Computed values

Within DFT (r2SCAN), WCo$_{2}$ (space group Fd$\bar{3}$m) (ferromagnetic configuration) is found to have a net magnetic moment μ of 1.1 μB per atom.

MnAu4 (space group C2/m) was studied in DFT-PBEsol (remark: not the ground state), where its net magnetic moment μ equals 0.0 μB per atom. Experimentally, MnAu4 (I4/m) has a saturation moment per atom of 0.83 μB (macroscopic magnetization).

molybdenum iron boride (Mo$_{2}$FeB$_{2}$) (space group P4/mbm) was studied in mBEEF, where its net magnetic moment μ equals 0.4 μB per atom.

MgFe2O4 (space group Fd-3m) was studied in DFT (LDA) (remark: not the ground state), where its net magnetic moment μ equals 1.1 μB per atom. In experiments on it, the saturation moment per atom is 0.157 μB (spinel, extrapolated to 0 K).

Mn2V3Pt2Ni3 (space group P4/mmm) was studied in DFT (r2SCAN) (remark: doubtful), where its net magnetic moment μ equals 0.8 μB per atom.

Within r2SCAN+SOC, Na$_{4}$NiO$_{4}$ (space group C2/m) is found to have a net magnetic moment μ of 0.2 μB per atom.

Co$_{3}$Ru$_{2}$Cu$_{2}$ (space group C2/m) was studied in DFT-PBEsol, where its net magnetic moment μ equals 0.5 μB per atom.

Within DD-RSH-CAM, Ni$_{2}$FeTaO$_{6}$ (space group R3) is found to have a net magnetic moment μ of 0.5 μB per atom.